Calculated properties

According to HSE06, F at an O vacancy near the interface of SiO$_2$ with the polar faces of 4H-SiC (0.7 Å into the amorphous SiO2 from interface 2, the C face, (000-1), of 4H-SiC against SiO2) (remark: one site in one model; its depth differs with its charge) has a net spin magnetic moment in charge state 0 of 1 μB, a nearest-neighbour distance of the F atom (F–Si), q = 0 of 1.566 Å, an IAO atomic charge of F for the defect in charge state 0 of -0.53 e and a maximum Hirshfeld spin moment on a single atom (C), charge state 0 of 0.61 μB.

According to HSE06, an O-vacancy–2H complex near the interface of an Al$_2$O$_3$ overlayer on In$_{0.5}$Ga$_{0.5}$As(110) (0.3 Å into the amorphous Al2O3 from interface 1, the upper (110) face of In0.5Ga0.5As against Al2O3) (remark: one site in one model) has a net spin magnetic moment in charge state +2 of 0.00 μB.

According to HSE06, a V_N–H complex near the pseudomorphic Al$_{0.25}$Ga$_{0.75}$N/GaN(0001) interface (1.0 Å into the Al0.25Ga0.75N from interface 1, the Ga face, (0001), of GaN against Al0.25Ga0.75N) (remark: one site in one model; the passivant doesn't stay bonded at the defect; its depth differs with its charge) has a net spin magnetic moment in charge state +3 of 1 μB, a nearest-neighbour distance of the H atom (H–N), q = +3 of 1.029 Å, an IAO atomic charge of H for the defect in charge state +3 of 0.27 e and a maximum Hirshfeld spin moment on a single atom (Ga), charge state +3 of 0.17 μB.

At the HSE06 level, interstitially incorporated O close to where the Al$_2$O$_3$ film meets the 4H-SiC(0001) substrate (0.5 Å into the amorphous Al2O3 from interface 2, the C face, (000-1), of 4H-SiC against Al2O3, bonded to 3 Al at charge 0, bonded to 4 Al at charge -2) (remark: one site in one model; the defect moves or rebonds away from this site; its depth differs with its charge) shows a net spin magnetic moment in charge state -2 of 0.00 μB, a nearest-neighbour distance of the O atom (O–Al), q = -2 of 1.861 Å and an IAO atomic charge of O for the defect in charge state -2 of -0.86 e.

According to HSE06, Sn on Ga's site with added H near the interface of amorphous Al2O3 on β-Ga2O3(-201) (0.5 Å into the β-Ga2O3 from interface 1) (remark: one site in one model) has a net spin magnetic moment in charge state +2 of 0.00 μB.

At the HSE06 level, an O vacancy with 2 Y in place of 2 Hf beside it near the interface of monoclinic HfO2(001) on amorphous SiO2 (0.7 Å into the monoclinic HfO2 from interface 1) (remark: one site in one model) shows a net spin magnetic moment in charge state -2 of 0.00 μB.

According to HSE06, a substitutional P at the Si dangling-bond position (2 Si + 1 O back bonds) near HfSiO$_4$/Si(001) (0.7 Å into the Si from interface 1, the upper (001) face of Si against HfSiO4) (remark: one site in one model) has a net spin magnetic moment in charge state 0 of 0.00 μB, a nearest-neighbour distance of the P atom (P–O), q = 0 of 1.663 Å and an IAO atomic charge of P for the defect in charge state 0 of 0.30 e.

According to HSE06, interstitial H near the interface of HfO2 on Ga-terminated GaAs(001) (2.5 Å into the GaAs from interface 2, the lower cation-terminated (001) face of GaAs against HfO2, bonded to 1 As at charge +1, bonded to 1 Ga at charge -1) (remark: one site in one model) has a net spin magnetic moment in charge state 0 of 1 μB, a nearest-neighbour distance of the H atom (H–Ga), q = 0 of 1.665 Å, an IAO atomic charge of H for the defect in charge state 0 of -0.09 e and a maximum Hirshfeld spin moment on a single atom (As), charge state 0 of 0.43 μB.

According to HSE06, a Si-site vacancy near SiO$_2$ on Si(001), model #3 (2.1 Å into the Si from interface 1, at a site bonded to 4 Si) (remark: one site in one model; the defect moves or rebonds away from this site; its rebonding leaves an atom further out short of a bond) has a net spin magnetic moment in charge state -1 of 1 μB, a shortest Si–Si internuclear distance across the vacancy with defect charge q = -1 of 2.39 Å and a maximum Hirshfeld spin moment on a single atom (Si), charge state -1 of 0.55 μB.

At the HSE06 level, vanadium on In's site in free-standing monolayer InSe (remark: such sites, shapes and spins missed their lab check) shows a total spin magnetisation (q = +1) of 3 μB, a V–Se bond length to the nearest neighbor (q = +1) of 2.44 Å, a Bader charge of V for the defect in charge state +1 of 1.20 e, a total spin magnetisation (q = 0) of 2 μB, a V–Se bond length to the nearest neighbor (q = 0) of 2.45 Å and a Bader charge of V for the defect in charge state 0 of 1.28 e.

At the HSE06 level, antimony adatom on free-standing single-layer 1T-ZrS$_2$ (remark: such sites, shapes and spins missed their lab check) shows a total spin magnetisation (q = -1) of 0.0 μB, a Sb–S bond length to the nearest neighbor (q = -1) of 2.41 Å, a perpendicular height of the Sb atom above the sheet's outermost atomic plane for q = -1 of 1.31 Å and a Bader charge of Sb for the defect in charge state -1 of 0.14 e.

At the HSE06 level, La substituting for Si near the interface between Si$_4$O$_5$N$_2$ and Si(001) (1.5 Å into the amorphous Si4O5N2 from interface 2, at a site bonded to 1 N + 3 O) (remark: one site in one model) shows a net spin magnetic moment in charge state +1 of 0.00 μB, a nearest-neighbour distance of the La atom (La–O), q = +1 of 2.179 Å and an IAO atomic charge of La for the defect in charge state +1 of 1.21 e.

At the HSE06 level, oxygen interstitial close to the amorphous Al$_2$O$_3$/amorphous SiO$_2$ interface (0.5 Å into the amorphous Al2O3 from interface 2, bonded to 1 O + 1 Si at charge +1, bonded to 1 Al + 1 Si at charge -2) (remark: one site in one model; the defect moves or rebonds away from this site) shows a net spin magnetic moment in charge state -1 of 1 μB, a nearest-neighbour distance of the O atom (O–Si), q = -1 of 1.614 Å, an IAO atomic charge of O for the defect in charge state -1 of -0.76 e and a maximum Hirshfeld spin moment on a single atom (O), charge state -1 of 0.53 μB.

According to HSE06+D3(BJ), an O vacancy near the interface of amorphous Al2O3 on monolayer MoS2 (3.8 Å into the amorphous Al2O3 from interface 2, at a site bonded to 3 Al) (remark: one site in one model) has a net spin magnetic moment in charge state +2 of 0.00 μB and a shortest Al–Al internuclear distance across the vacancy with defect charge q = +2 of 3.12 Å.

According to HSE06, a Si dangling bond (backed by three N) with As in place of the Si near the interface of Si3N4 on the polar faces of Al0.25Ga0.75N (1.0 Å into the amorphous Si3N4 from interface 2, the N face, (000-1), of Al0.25Ga0.75N against Si3N4) (remark: one site in one model) has a net spin magnetic moment in charge state -2 of 0.00 μB, a nearest-neighbour distance of the As atom (As–N), q = -2 of 1.959 Å and an IAO atomic charge of As for the defect in charge state -2 of 0.20 e.

According to HSE06, an N vacancy decorated with 2 H atoms in the interfacial region of SiO$_2$ on the polar faces of Al$_{0.25}$Ga$_{0.75}$N (1.3 Å into the Al0.25Ga0.75N from interface 1, the metal face, (0001), of Al0.25Ga0.75N against SiO2) (remark: one site in one model; the passivant doesn't stay bonded at the defect; the defect moves or rebonds away from this site; its depth differs with its charge) has a net spin magnetic moment in charge state +3 of 0.00 μB.